DFT results

| crystal | space group | system | method | magnetic moment [μB per atom] | experimental value |
|---|---|---|---|---|---|
| Al$_8$Cr | I4/mmm, #139 | (001) face, 5.9 Å thick | GGA-PBEsol | 0.36 | - |
| CrGaSe3 | Cmc21 | - | sX-LDA | 0.60 | - |
| TiWHf$_2$O$_8$ | Imm2, #44 | - | LDA | 0.14 | - |
| UO$_2$Br | Cmcm, #63 | - | TASK | 0.25 | - |
| Sn$_3$FeSr | Fmm2, #42 | - | LDA | 0.20 | - |
| MnMgF$_4$ | C2/c, #15 | (001) face, 5.5 Å thick | HSE | 0.83 | - |
| MnHf$_5$Sb$_2$ | I4/mcm, #140 | (101) face, 7.3 Å thick | GGA-PBEsol | 0.00 | - |
| MnAg$_3$F$_7$ | - | (010)-oriented film, about 11 Å thick, orientation given in the ordered crystal's axes, with copper in place of the outermost silver | GGA-PBEsol | 0.27 | - |
| Pd$_3$Co | P6$_3$/mmc, #194 | - | GGA-PBEsol | 0.78 | Pd3Co (phase not stated): saturation moment per atom = 0.84 μB |
| MnBiO4 | - | (110) film, about 8 Å thick (on the ordered crystal's own axes) | HSE | 0.33 | - |
| NiCo$_3$ | I4/mmm, #139 | - | HSE | 1.63 | - |
| UGeTe | I4/mmm, #139 | (100) face, 6.1 Å thick | LDA | 0.67 | - |